DFT results

| Crystal | Case | Theory | r_min(Ag–As), charge state q = 0 [Å] | Ag off-site displacement, q = 0 [Å] | r_min(Ag–As), charge state q = -1 [Å] | Ag off-site displacement, q = -1 [Å] | r_min(Ag–As), charge state q = -2 [Å] | Ag off-site displacement, q = -2 [Å] |
|---|---|---|---|---|---|---|---|---|
| luzonite Ga3AlAs4 | Ag on the Al site, ordered phase of the alloy | DD-RSH-CAM | 2.51 | 0.07 | 2.53 | 0.01 | 2.52 | 0.01 |